monoclinic HfO2 (space group P21/c), tellurium substituting for oxygen, on O bonded to 3 Hf at 2.08 Å on average, magnetization 1 μB per cell at charge +3 and 0 μB per cell at charge +2, not the lowest-energy form at charge +3 | HSE06 (remark: it has rearranged away from the named sites; one charge is never the lowest (negative U); the host also self-traps holes; such energies were too low in their lab check) | Eem for hole capture at q = +2 (vertical, if radiative) 0.90 eV | vertical photoionization energy for hole emission from charge state +3 2.87 eV